Calculated properties

rev-vdW-DF2 predicts that Ni(CH2CHCH2)2 on Ni/Si-terminated NiSi(111) with 7.8 preadsorbed Ni atoms/nm² (supercell area of 1.16 nm²) (remark: an adsorbed state may be short-lived) has a net Bader charge of the adsorbate of -0.57 e, a work-function difference between the surface with and without the adsorbate of -0.79 eV and a wavenumber of the stiffest harmonic adsorbate mode of 3059 cm^-1.

optB88-vdW//rev-vdW-DF2 gives CoCl adsorbed on Si-terminated CoSi2(111) precovered with 5.4 CH3 per nm² (1.12 nm² cell) (remark: the same calculation in rev-vdW-DF2 missed its lab check on clean surfaces; the surface itself rearranges) a formation energy E_f with respect to solid cobalt and gaseous HCl and H2 of -1.53 eV and a ΔE_ads relative to the clean surface (positive = weaker adsorption) of -0.36 eV.

ωB97M-V//r²SCAN+rVV10 predicts that the reaction O-H* + O-Ti(OMe)3* → (O)2Ti(OMe)2* + MeOH (later ligand exchange; following O-H* + Ti(OMe)4 → O-Ti(OMe)3* + MeOH; the grafted Ti is bonded to one O and one OH of the surface) on hydroxylated anatase TiO2(001), with 4.7 terminal OH per nm² (1.28 nm² cell) (remark: not checked against measurements; may be largely strain; other bonds change too) has a ΔE to the non-interacting products (reaction energy) of 1.14 eV and a product desorption energy of 0.40 eV.

rev-vdW-DF2 gives a bilayer of HfSSe (S-Hf-Se from the bottom) on HfSe2 in AbC BaC stacking (sites lettered from the bottom, anions in capitals, strained to a common lattice) (remark: not checked against measurements) an electrostatic potential difference (vacuum above minus vacuum below) of -67.4 mV, a rigid-layer shear mode frequency of 11.8 cm^-1 and an interlayer breathing mode frequency in the rigid-layer approximation of 28.1 cm^-1.

DFT-HSE06 gives the Ca_{Ga}-N_{O} complex in β-Ga2O3 (charge +3, spin 1/2, on the O site with 3 Ga at a mean 1.91 Å and the Ga site with 6 O at a mean 2.00 Å, about C1 symmetry, nucleus: Ga with 3 O at 1.78 to 1.79 Å and 1 N at 2.24 Å, 2.24 Å from the atom with the most spin) a ⁶⁹Ga nuclear quadrupole coupling eQV_zz/h of 82.2 MHz, an EFG asymmetry parameter η of 0.02, a net unpaired spin inside the atomic Voronoi polyhedron of 0.003 electrons, a PAW-sphere s spin population of the atom of -0.001 electrons and a d-projected spin magnetization within the atom's PAW sphere of 0.004 electrons.

r²SCAN+rVV10 predicts that layered hexagonal (held flat) AlN with Mg on 12.5% of the cation sites and Hf on 12.5% of the cation sites, with the dopants filling adjacent basal planes in turn (Al36Mg6Hf6N48 supercell, cell shape and volume relaxed to zero stress) (remark: not checked against measurements) has a total energy relative to the wurtzite structure of 158.1 meV per formula unit.

DD-r²SCAN predicts that Sc_{Si} in 3C-SiC (total magnetization (μB): 1 for q = 0, 0 for q = -1) (remark: such barriers missed their lab check, and real ones can be far lower) has a classical electron-capture energy barrier from the crossing of the configuration-coordinate curves, initial charge 0 of 0.91 eV, an Eb (Marcus), electron capture, q = 0 of 1.02 eV and a Marcus activation energy for hole capture by the defect in charge state -1 of 0.03 eV.

DD-PBE0 on HSE06 geometries gives the S_{Si}-F_{i} complex in Si-I (charge 0, spin 1/2, about Cs symmetry, nucleus: Si with 1 F at 1.62 Å and 3 Si at 2.32 to 2.33 Å, 4.42 Å from the atom with the most spin) (remark: probably depends on the cell's size; sensitive to the k-mesh) a net unpaired spin inside the atomic Voronoi polyhedron of 0.021 electrons.

rev-vdW-DF2 gives Ru(cyclo[CCHCHCHCH]) adsorbed on Ru/Si-terminated CsCl-type RuSi(110) precovered with 14.4 Si per nm² (supercell area of 0.97 nm²) (remark: the surface itself rearranges; the layer rearranges into a higher form than its reference, and a lower one may exist; an adsorbed state may be short-lived) a shortest Ru–Si bond length between adsorbate and surface of 2.36 Å, a shortest C–Si bond length between adsorbate and surface of 1.89 Å, a maximum Ru-C bond length within the adsorbate of 2.32 Å and a longest C-C bond length in the adsorbate of 1.46 Å.

r²SCAN+rVV10//rev-vdW-DF2 gives the reaction MoH2Cp2(g) + 2 SiH4(g) → MoSi2(s) + 10/3 C2H2(g) + 10/3 CH4(g) (remark: this method missed its lab check, putting depositions too far uphill) a ΔE_elec of reaction of 1.35 eV, a Gibbs free energy of reaction at 200 °C and 1 bar partial pressure of each gas of -1.10 eV, a Gibbs free energy of reaction at 300 °C and 1 bar partial pressure of each gas of -1.67 eV and a Gibbs free energy of reaction at 400 °C and 1 bar partial pressure of each gas of -2.25 eV.

DFT (LDA) predicts that polar Pca2₁ ZrO2 containing Ga on 6.25% of cation sites together with compensating O-site vacancies on 1.56% of O sites ((001) layer under equibiaxial strain of -3%, one Zr30Ga2O63 special quasi-random cell, domain-wall-free switching through Pbcm with oxygen displaced across the cation layers) (remark: not checked against measurements) has an energy barrier to polarisation reversal, ΔEb of 90.7 meV per formula unit, an end-point energy difference of the switching path (final minus initial) at fixed dopant arrangement of 13.8 meV per formula unit and a spontaneous polarisation along c, taken as half the switched charge of 72.4 μC/cm2.

r²SCAN with HSE06 band edges gives Pd_{Y} in Al3 N4 Y1 (space group Cm) (chemically ordered alloy) a ZPL position for hole capture by a center of charge -1 of 2.05 eV, a Franck–Condon relaxation energy on hole trapping by the -1 charge state of 0.46 eV, an average phonon energy ⟨ħω⟩ for hole trapping at a defect of charge -1 of 69 meV, a Huang–Rhys factor (lower bound) for hole capture in the -1 charge state of 6.6, a classical hole capture barrier from the configuration coordinate diagram (initial charge -1) of 1.40 eV and a luminescence band width at 300 K for capture of a hole by the defect with charge -1 of 0.45 eV.